Q: What does r2SCAN give for the (211) surface of inverse spinel Mg2TiO4 (space group Imma)?
A: The E_surf is 1.4 J/m2.

Q: What does r2SCAN+rVV10 give for the (112) face of tetragonal La₂MoO₆ (space group I4₁/acd, no. 142)?
A: The E_surf is 0.9 J/m2.

Task: estimate the r2SCAN+rVV10 result for the (001) face of tetragonal Sc₃Cu₂Ag (space group P4/mmm, no. 123).
Answer: E_surf 1.6 J/m2

Task: estimate the r2SCAN result for the (103) surface of Zr4PtGa (space group I422).
Answer: E_surf 1.9 J/m2

Task: estimate the r2SCAN result for the (001) surface of PbZrO3 (space group Pbam) (another cut).
Answer: E_surf 0.8 J/m2

Q: What does r2SCAN give for the (010) face of monoclinic ordered ZnTe₀.₅S₀.₅ (space group Cm, no. 8)?
A: The E_surf is 0.3 J/m2.

Task: estimate the PBEsol result for the (100) face of cubic TiC.
Answer: E_surf 1.9 J/m2
Experiment gives TiC (Fm-3m) a mean surface energy of 1.19 J/m² (face).

Q: What does r2SCAN give for the (011) face of orthorhombic Ni₂ZnP (space group Pnma, no. 62) (no spin)?
A: The E_surf is 1.3 J/m2.

Q: What does r2SCAN give for the (101̄2) face of trigonal V₂Ru₃Be (space group P3̄m1, no. 164)?
A: The E_surf is 3.0 J/m2.

Task: estimate the r2SCAN+rVV10 result for the (010) surface of ZrOsH3 (space group Cmcm).
Answer: E_surf 1.0 J/m2

Task: estimate the r2SCAN result for the (001) surface of TiWCu (space group P4/nmm).
Answer: E_surf 2.1 J/m2

Q: What does r2SCAN give for the (100) face of orthorhombic MnPd₃Cu₄ (space group Pmm2, no. 25)?
A: The E_surf is 1.7 J/m2.

Q: What does r2SCAN give for the (110) face of tetragonal Ba₃In₂O₆ (space group I4/mmm, no. 139)?
A: The E_surf is 0.9 J/m2.

Q: What does r2SCAN+rVV10 give for the (1-11) surface of Pb2Se5 (space group P1) (remark: may be polar)?
A: The E_surf is 0.4 J/m2.

Task: estimate the r2SCAN result for the (116) face of tetragonal WCr₂ (space group I4/mmm, no. 139).
Answer: E_surf 3.3 J/m2

Q: What does r2SCAN+rVV10 give for the (100) face of tetragonal ordered ZnSe₀.₂S₀.₈ (space group I4̄, no. 82)?
A: The E_surf is 0.8 J/m2.